* θ-Al2O3 (space group C2/m, no. 12), defect pair of a substitutional Ga impurity at the Al site and a substitutional N impurity at the O site (Ga_Al–N_O), charge 0, spin 1/2, on the Al site with 4 O at a mean 1.77 Å and the O site with 3 Al at a mean 1.79 Å, about C1 symmetry, nucleus: O with 3 Al at 1.75 to 1.88 Å, 2.72 Å from the atom with the most spin: r2SCAN on HSE06 geometries (remark: in a test radical the isotropic part was over 25% off the all-electron value) Fermi contact hyperfine coupling a_iso of ¹⁷O -2.80 MHz, anisotropic part b of the ¹⁷O hyperfine interaction (A∥ = a_iso + 2b) -3.19 MHz